We ran r2SCAN+rVV10 with HSE06 band edges on GaGeTe on BiI3 (remark: this method failed a lab check: barrier for holes) and found that its VBM of the bottom layer relative to the top layer is -1.491 eV.
When the 2D heterostructure HfSSe/WTeSe is calculated with r2SCAN+rVV10 with HSE06 band edges (remark: this method failed a lab check: barrier for holes), the VBM of the bottom layer relative to the top layer is 0.764 eV.
We ran r2SCAN+rVV10 with HSE06 band edges on the 2D heterostructure GaGeTe/PtSeTe (remark: this method failed a lab check: barrier for holes) and found that its VBM of the bottom layer relative to the top layer is 0.532 eV.
We ran r2SCAN+rVV10 with HSE06 band edges on the 2D heterostructure PtSTe/MoTe2 (remark: this method failed a lab check: barrier for holes) and found that its VBM of the bottom layer relative to the top layer is -0.089 eV.
When the 2D heterostructure PtSSe/HfS2 is calculated with r2SCAN+rVV10 with HSE06 band edges (remark: this method failed a lab check: barrier for holes), the VBM of the bottom layer relative to the top layer is -0.820 eV.
When the 2D heterostructure ZrSSe/HfS2 is calculated with r2SCAN+rVV10 with HSE06 band edges (remark: this method failed a lab check: barrier for holes), the VBM of the bottom layer relative to the top layer is -0.553 eV.
We ran r2SCAN+rVV10 with HSE06 band edges on MoSTe on MoTe2 (remark: this method failed a lab check: barrier for holes) and found that its VBM of the bottom layer relative to the top layer is -0.291 eV.
We ran r2SCAN+rVV10 with HSE06 band edges on the 2D heterostructure WSeTe/PdSe2 (remark: this method failed a lab check: barrier for holes) and found that its VBM of the bottom layer relative to the top layer is -1.177 eV.
We ran r2SCAN+rVV10 with HSE06 band edges on the 2D heterostructure WSi2N4/HfSe2 (remark: this method failed a lab check: barrier for holes) and found that its VBM of the bottom layer relative to the top layer is -0.207 eV.
We ran r2SCAN+rVV10 with HSE06 band edges on the 2D heterostructure Mo0.75W0.25Se2/ZrSSe (remark: this method failed a lab check: barrier for holes) and found that its VBM of the bottom layer relative to the top layer is -0.737 eV.
We ran r2SCAN+rVV10 with HSE06 band edges on phosphorene on GaSe (remark: this method failed a lab check: barrier for holes) and found that its VBM of the bottom layer relative to the top layer is -0.997 eV.
We ran r2SCAN+rVV10 with HSE06 band edges on the 2D heterostructure WSeS/PtSTe (remark: this method failed a lab check: barrier for holes) and found that its VBM of the bottom layer relative to the top layer is 0.847 eV.
We ran r2SCAN+rVV10 with HSE06 band edges on the 2D heterostructure Sb2Te3/InSe (remark: this method failed a lab check: barrier for holes) and found that its VBM of the bottom layer relative to the top layer is -1.209 eV.
We ran r2SCAN+rVV10 with HSE06 band edges on the 2D heterostructure PtTeSe/PtSeTe (remark: this method failed a lab check: barrier for holes) and found that its VBM of the bottom layer relative to the top layer is 0.555 eV.
We ran r2SCAN+rVV10 with HSE06 band edges on the 2D heterostructure BiOI/HfS2 (remark: this method failed a lab check: barrier for holes) and found that its VBM of the bottom layer relative to the top layer is -0.074 eV.
We ran r2SCAN+rVV10 with HSE06 band edges on GeSe on WS2 (remark: this method failed a lab check: barrier for holes) and found that its VBM of the bottom layer relative to the top layer is -0.826 eV.
When the 2D heterostructure MoTeSe/PtSeTe is calculated with r2SCAN+rVV10 with HSE06 band edges (remark: this method failed a lab check: barrier for holes), the VBM of the bottom layer relative to the top layer is 0.849 eV.
When WSe2 on MoSeS is calculated with r2SCAN+rVV10 with HSE06 band edges (remark: this method failed a lab check: barrier for holes), the VBM of the bottom layer relative to the top layer is -1.017 eV.
We ran r2SCAN+rVV10 with HSE06 band edges on the 2D heterostructure PtSSe/Mo0.75W0.25Se2 (remark: this method failed a lab check: barrier for holes) and found that its VBM of the bottom layer relative to the top layer is 0.452 eV.
When GaGeTe on HfSeS is calculated with r2SCAN+rVV10 with HSE06 band edges (remark: this method failed a lab check: barrier for holes), the VBM of the bottom layer relative to the top layer is -0.740 eV.
When the 2D heterostructure PdS2/ZrSeS is calculated with r2SCAN+rVV10 with HSE06 band edges (remark: this method failed a lab check: barrier for holes), the VBM of the bottom layer relative to the top layer is 0.031 eV.
We ran r2SCAN+rVV10 with HSE06 band edges on MoSe2 on antimonene (remark: this method failed a lab check: barrier for holes) and found that its VBM of the bottom layer relative to the top layer is 0.685 eV.
When In2Se3-tet on HfSe3 is calculated with r2SCAN+rVV10 with HSE06 band edges (remark: this method failed a lab check: barrier for holes), the VBM of the bottom layer relative to the top layer is -0.183 eV.
We ran r2SCAN+rVV10 with HSE06 band edges on HfS2 on TiNBr (remark: this method failed a lab check: barrier for holes) and found that its VBM of the bottom layer relative to the top layer is -0.057 eV.